O vacancy with 2 added F atoms near the amorphous HfO2/amorphous InGaZnO4 interface, d_int = 2.0 Å (in a-InGaZnO4, from interface #2) | HSE (remark: one site in one model; a nearby site is lower; a lower state of another sort isn't counted; a lower structure may be missing; not checked against measurements) | F binding energy, positive when bound, referenced to 2 separate F_i 5.0 Å into a-InGaZnO4, EF at the CBM of a-InGaZnO4: 1.50 eV
pristine monoclinic HfO2(-111), C atom (in C4H9O; bonded to 3 H and C; one of 3 alike) of reacted tBuOH (split into C4H9O (on Hf) and H (on O)), coverage 0.76 × 10¹⁴ cm⁻² | PBEsol ΔSCF on r2SCAN+rVV10 geometries (remark: not checked against measurements; other products may be lower) | core-level C 1s binding-energy shift (relative to C bonded to 3 H and C in gaseous tBuOH): -0.54 eV
second intermediate in the aqueous cleavage of the Ge-O bond of GeF3-OSi(OH)3 (a cluster model of a silicate of Ge) by H3PO4, 3 further explicit waters, etchant at 1 mol/L, associative path; at this point: adduct | ωB97M-V/SMD//B3LYP-D4 | Ge-O WBO (bond to leaving group): 0.72 | intrinsic atomic orbital partial charge on the central germanium atom: 1.91 e | IAO partial charge of the leaving oxygen atom: -0.98 e
4-atom rhenium nucleus on the surface of monolayer WS2, before reaction with the surface | rev-vdW-DF2 (remark: the same calculation in r2SCAN+rVV10 missed its lab check; rests on an intact structure that is metastable against reacting with the surface) | energy of the non-flat (heaped or upright) geometry referenced to the flat-lying geometry: -1.09 eV
solid Cu3(C5HF6N2)3 (C5HF6N2 has SMILES FC(F)(F)c1cc(C(F)(F)F)[n-]n1), molecular crystal, space group P-1, Z = 2 in the primitive cell | r2SCAN+rVV10//rev-vdW-DF2 (remark: the same calculation in rev-vdW-DF2 missed its lab check on differences between like compounds; melting and decomposition are ignored; a very soft mode may overstate the entropy and pressure) | log₁₀(P_sat/Pa) at 125 °C: -5.2 | log₁₀(P_sat/Pa) at 175 °C: -2.4 | log₁₀(P_sat/Pa) at 225 °C: -0.2
reaction AlH3(N(CH3)3)* → AlH2(N(CH3)3)* + H* on Al-terminated RuAl(100) precovered with 13.0 F per nm², supercell area of 1.07 nm² | harmonic transition-state theory on optB88-vdW//rev-vdW-DF2 (remark: the same calculation in rev-vdW-DF2 missed its lab check on clean surfaces' barriers; the layer rearranges into a higher form than its reference, and a lower one may exist; an adsorbed state may be short-lived; the surface itself rearranges; no saddle, as the path falls straight to the products; may be too fast, as any rise to the separated fragments isn't counted) | log₁₀ of the forward rate constant kf (s⁻¹) at 200 °C: 12.8 | log₁₀ of the forward rate constant kf (s⁻¹) at 300 °C: 12.7 | log₁₀ of the forward rate constant kf (s⁻¹) at 400 °C: 12.6
reactant complex (RC) of the gas-phase abstraction reaction Sb(N(CH3)2)3 + OH → Sb(CH3NCH2)(N(CH3)2)2 + H2O, multiplicity: doublet | ωB97X-D3(BJ) | S_rel (298 K, 1 bar, separated reactants as zero): -109.1 J/(mol K) | length of the additional Sb-O bond between the two reactants: 2.00 Å | Mayer bond index of the additional Sb–O bond joining the two reactants: 0.92 | total Hirshfeld charge of the reactant 1 fragment: 0.24 e | excess of spin-up over spin-down electrons on the first reactant's atoms: 1.00
CdTe [F-43m], in uniaxial strain normal to (110), lateral lattice held | r²SCAN (remark: on a k-mesh that may miss the band edges) | calculated band gap at 15% tensile strain: 0.65 eV
reactant complex of the gas-phase abstraction Ru(cymene)(chd) + CH3 → Ru(cyclo[C(C(CH3)2)CHCHC(CH3)CHCH])(chd) + CH4, doublet; chd: 1,3-cyclohexadiene, cymene: p-cymene | ωB97M-V//ωB97X-D3(BJ) (remark: not checked against measurements) | relative enthalpy ΔH at 298 K (isolated reactants taken as zero): -6.5 kJ mol⁻¹
diffusion of the pair of substitutional Cl and a vacancy on Si sites along the (103)[010] symmetric tilt grain boundary in C11b WSi2 | GGA-PBEsol (remark: not checked against measurements) | segregation energy relative to the same defect in bulk WSi2 (negative = favourable): -1.68 eV
the aqueous equilibrium [WO4]²⁻ + C3H6O3 ⇌ [WO3(C3H4O3)]²⁻ + H2O, ligand, in any protonation state: L-lactate | LC-ωPBE-D3(BJ)/SMD//B3LYP-D4 with no outer waters (remark: not checked against measurements, and ωB97M-V/SMD's mean absolute error on binding constants is 9.3 log units) | decadic logarithm of Keq at 25 °C: 7.6
WC [P-6m2], N migration by the interstitial mechanism, at rest N takes a site of C and pushes that atom out, in the fastest direction, nearly isotropic | r2SCAN+rVV10 + harmonic transition-state theory on rescaled r2SCAN geometries and vibrations (remark: not checked against measurements; a lower path may have been missed; most of the impurity would be trapped at vacancies, so a measured diffusivity would be lower) | log₁₀ D (D in m²/s) at 100 °C: -38.7 | log₁₀ D (D in m²/s) at 400 °C: -23.9 | log₁₀ D (D in m²/s) at 800 °C: -17.0 | diffusion activation energy Q (from the slope of the Arrhenius plot at 400 °C): 2.47 eV | common logarithm of the diffusion frequency factor D₀ in m²/s at 400 °C: -5.4
o-Hf0.5Zr0.5O2(100) on a-SiO2, added F atom (bonded to 1 Zr at 2.05 Å and 1 Hf at 2.14 Å with an angle of 132°; 0.4 Å into the orthorhombic Hf0.5Zr0.5O2 from the interface) at an O vacancy with added 2 F (charge 0; at the interface) in a stack | r2SCAN ΔSCF on HSE06 geometries (remark: atoms' shifts narrowly missed their lab check; one small model of the interface; the alloy is an ordered stand-in) | core-level F 1s binding energy (from the valence band maximum of orthorhombic Hf0.5Zr0.5O2, calibrated to one measured line): 682.92 eV
monoclinic GaAl7N8 [Cm], rhenium replacing aluminum, chemically ordered alloy, 4b site, 4 N neighbors, mean bond length 1.89 Å | DD-RSH-CAM | nearest-neighbour distance dNN of Re (neighbour: N), charge -2: 1.77 Å | off-center displacement of Re (charge state -2): 0.62 Å
cubic MgO [Fm-3m], platinum replacing magnesium, charge -1, spin 1/2, about D4h symmetry, nucleus: O with 5 Mg at 1.89 to 2.08 Å, 2.45 Å from the atom with the most spin, mean of 2 alike | HSE | ¹⁷O A_iso: 16.3 MHz | ¹⁷O anisotropic hfi parameter (A∥ − a)/2: 1.33 MHz | ¹⁷O quadrupolar coupling constant CQ: 0.95 MHz | quadrupolar asymmetry parameter ηQ: 0.00 | ∫(ρ↑ − ρ↓) dV over the atom's Voronoi cell: -0.016 electrons | integrated s spin density inside the atomic PAW sphere: -0.002 electrons
antipolar orthorhombic Pbca HfO2 with a titanium cation fraction of 12.5%, Hf28Ti4O64 SQS supercell, one configuration, matched to the polar phase's (111) plane at 0% biaxial strain, own lowest-energy orientation | r2SCAN+rVV10 (remark: not checked against measurements) | energy difference from the polar Pca2_1 film, E − E_film(Pca2_1): -14.2 meV per formula unit